LiRh4AlGe2 (R-3m) by r2SCAN meta-GGA -> ρ(300 K) 10.2 μΩ cm
CuPt<sub>7</sub>Zr<sub>4</sub>Sc<sub>4</sub> (#215) by r2SCAN meta-GGA -> E<sub>f</sub> -1.04 eV per atom
Ca<sub>2</sub>Si<sub>2</sub>I (#194) by r2SCAN+rVV10 -> largest principal value of the plasma frequency tensor 4.97 eV, ħω_p,max − ħω_p,min 4.00 eV
Sc<sub>4</sub>TbS<sub>5</sub> (#12) by r2SCAN meta-GGA (remark: 4f moments left out) -> net spin moment 0.00 μ_B/atom
Pd<sub>4</sub>Nb<sub>5</sub>As<sub>4</sub> (#87) by r2SCAN meta-GGA -> D<sub>calc</sub> 9.39 g/cm^3, E<sub>hull</sub> (compound itself excluded from the hull) 77 meV/atom, energy of cohesion 5.19 eV per atom, DOS(E<sub>F</sub>) 0.41 per eV per atom
InHf<sub>2</sub>B<sub>2</sub> (#187) by r2SCAN, for the best-conducting or the mean polarisation (remark: above a zero of ε1 at 1.38 eV that is too damped to count) -> lowest plasmon energy for the most conductive or the average polarisation 17.64 eV
Be<sub>2</sub>Os (#194) by r2SCAN meta-GGA -> volume per atom 9.6 Å3/atom
InCu<sub>3</sub>Cs<sub>2</sub>S<sub>4</sub> (#21) by r2SCAN meta-GGA -> D<sub>calc</sub> 4.99 g/cm^3, E<sub>hull</sub> (compound itself excluded from the hull) 74 meV/atom, energy of cohesion 3.51 eV per atom
GeInNi₃Zn (P6̄m2), without spin polarization by r2SCAN meta-GGA -> E<sub>f</sub> -0.23 eV per atom
In<sub>2</sub>MgTe<sub>4</sub> (#111), start: r²SCAN by derived from G0W0@r2SCAN -> calculated absolute offset of the G₀W₀ energy gap E<sub>g</sub> from 1.7 eV 0.13 eV
CaI<sub>3</sub>SCN (#11) by r2SCAN+rVV10 -> net spin moment 0.00 μ_B/atom
Al<sub>2</sub>In<sub>2</sub>Li<sub>5</sub> (#164) by r2SCAN meta-GGA -> Drude plasma frequency calculated with r2SCAN 4.64 eV, line resistivity at 8 nm linewidth and 300 K (square cross-section, r2SCAN) 34.8 μΩ cm, Ziman resistivity ρ<sub>e</sub>-ph at T = 77 K (r²SCAN) 1.28 μΩ cm, phonon-limited temperature coefficient of resistivity α (r2SCAN, 300 K) 0.39 % per K, Drude relaxation time at room temperature (r2SCAN) 20.8 fs, maximum-to-minimum directional resistivity ratio from the r²SCAN functional 1.04